[r²SCANh] ZrTiPd2Sn2 [P-4m2, tetragonal] (remark: doubtful: it includes the strain energy of another functional's geometry): mixing energy relative to TiPdSn and ZrPdSn in the F-43m structure = 13.83 meV/atom